Simulation summary

When CdInTe<sub>2</sub> [I-42m] is calculated with r²SCAN+rVV10, the E<sub>form</sub> is -0.32 eV/atom.
When Pd2CuH2 [I4/mmm] is calculated with DFT-r2SCAN, the E<sub>form</sub> is -0.08 eV/atom.
We ran DFT-r2SCAN on CuBr [P4/nmm] and found that its Fröhlich coupling constant for electrons is 2.02, its binding energy of the large electron polaron is 27.9 meV, its Fröhlich α<sub>h</sub> is 4.80, its large hole polaron binding energy is 69.3 meV, its mean longitudinal optical phonon energy ħω_LO is 13 meV and its optical dielectric constant entering the Fröhlich polaron model is 4.35.
We ran DFT-r2SCAN on RbSbS<sub>2</sub> [C2/c] (remark: without LO-TO splitting) and found that its maximum zone-center phonon frequency (no LO-TO splitting) is 340 cm-1.
We ran linear response in LDA on LiRuGa<sub>2</sub> [Fm-3m] and found that its max. Stoner factor is 0.39.
When RbYO<sub>2</sub> [R-3m] is calculated with DFT-r2SCAN, the calculated density is 5.02 g cm⁻³, the decomposition energy (negative if stable) is -115 meV per atom and the cohesion energy is 5.59 eV/atom.
When NaCaCu<sub>2</sub>P<sub>2</sub> [P-3m1] is calculated with DFT-r2SCAN, the mean atomic volume is 18.5 Å3/atom.
We ran DFT-r2SCAN on SrTiTeO<sub>6</sub> [P312] and found that its maximum phonon frequency ω<sub>max</sub> at the Gamma point (no NAC) is 696 cm-1, its phonon frequency ω of the strongest Raman-active mode with 120 < ω < 400 cm⁻¹ is 316 cm-1, its Raman scattering efficiency of the strongest peak in the 120–400 cm⁻¹ range is 47.0 10⁻⁹ per cm and steradian, its combined scattering efficiency of all Raman peaks from 120 to 400 cm⁻¹ (longitudinal optical phonons omitted) is 137.9 10⁻⁹ per cm and steradian and its fraction of the full spectrum's integrated Raman intensity due to the strongest line from 120 to 400 cm⁻¹ is 6 %.